Pd5PtSn2 (space group I4/mmm) by DFT-r2SCAN => ρ_calc 12.47 g cm⁻³, mean nearest-neighbor separation 2.825 angstrom, length of lattice vector a 5.651 angstrom, length of lattice vector c 8.047 angstrom, mean nearest-neighbour (NN) distance of platinum for a coordination number of 12 2.832 angstrom, mean nearest-neighbour (NN) distance of palladium for a coordination number of 12 2.832 angstrom
SrGaBS4 (space group P4/nbm) by DFT-r2SCAN => ρ_calc 3.098 g cm⁻³, mean nearest-neighbor separation 2.173 angstrom, length of lattice vector a 7.425 angstrom, length of lattice vector c 5.763 angstrom, mean distance between the boron site and the 4 closest atoms 1.971 angstrom